DFT results

1. MoCl$_{5}$* dissociation to MoCl$_{4}$* + Cl* on Zn/Mo(110) with 14.3 Zn atoms/nm², 1.12 nm² surface supercell: rev-vdW-DF2 Mo-Cl distance in the transition state (breaking bond) 3.31 Å, magnitude of the transition state's imaginary frequency (rigid slab) 65 cm-1, net Bader charge on the adsorbate in the transition state -1.39 e, zero-point correction to the forward barrier -0.01 eV
2. the reaction MoO2Cl2* + H* → MoO2Cl* + HCl* on Si-terminated Mo3Si(110): rev-vdW-DF2 Mo-Cl distance in the transition state (breaking bond) 3.50 Å, Cl-H distance in the transition state (forming bond) 1.50 Å, magnitude of the transition state's imaginary frequency (rigid slab) 309 cm-1, net Bader charge on the adsorbate in the transition state -1.97 e, zero-point correction to the forward barrier -0.11 eV
3. the reaction Mo(HCl)N* → MoN* + HCl* on Mo/N-terminated β-Mo2N(001): rev-vdW-DF2 Mo-Cl distance in the transition state (breaking bond) 3.21 Å, magnitude of the transition state's imaginary frequency (rigid slab) 71 cm-1, net Bader charge on the adsorbate in the transition state -0.60 e, zero-point correction to the forward barrier -0.02 eV
4. MoOCl$_{4}$* dissociation to MoOCl$_{3}$* + Cl* over the hexagonal MoSi$_{2}$(10$\bar{1}$1) surface with Si termination: rev-vdW-DF2 (remark: it probably has a faster way to split) Mo-Cl distance in the transition state (breaking bond) 3.38 Å, magnitude of the transition state's imaginary frequency (rigid slab) 19 cm-1, net Bader charge on the adsorbate in the transition state -2.42 e, zero-point correction to the forward barrier -0.01 eV
5. surface decomposition of MoO$_{2}$Cl$_{2}$* to MoO$_{2}$Cl* + Cl* on the Si termination of Mo$_{5}$Si$_{3}$(110): rev-vdW-DF2 (remark: the barrier may be too low, as DFT didn't follow the whole path; it probably has a faster way to split) Mo-Cl distance in the transition state (breaking bond) 3.15 Å, magnitude of the transition state's imaginary frequency (rigid slab) 50 cm-1, net Bader charge on the adsorbate in the transition state -2.34 e, zero-point correction to the forward barrier -0.03 eV